Task: estimate the rev-vdW-DF2 result for the CH<sub>3</sub>CH<sub>2</sub>OH* → CH<sub>3</sub>CH<sub>2</sub>O* + H* step on the (111) facet of Ir precovered with 1.9 hfac per nm² (1.61 nm² cell, hfac: hexafluoroacetylacetonate) (remark: this method missed its lab check on clean surfaces' barriers; any barrier to entering the layer is left out).
Answer: transition-state energy referenced to the vapour-phase reactant -0.06 eV

Q: What does RPBE//rev-vdW-DF2 give for N<sub>2</sub>O* → NO* + N* on Mo(110) precovered with 1.8 CH<sub>2</sub>CHCHCH<sub>2</sub>/nm² (1.12 nm² cell) (remark: the layer has a lower arrangement that the search missed; the layer rearranges into a higher form than its reference, and a lower one may exist)?
A: The transition-state energy referenced to the vapour-phase reactant is -1.37 eV.

Q: What does r2SCAN+rVV10//rev-vdW-DF2 give for the reaction Ru(acac)2(CO)2* → Ru(acac)(CO)2* + acac* on Ru(0001) precovered with 7.5 O per nm² (1.59 nm² cell, acac: acetylacetonate) (remark: the same calculation in rev-vdW-DF2 missed its lab check on clean surfaces' barriers; any barrier to entering the layer is left out; only an estimate, as no saddle converged)?
A: The transition-state energy referenced to the vapour-phase reactant is -1.76 eV.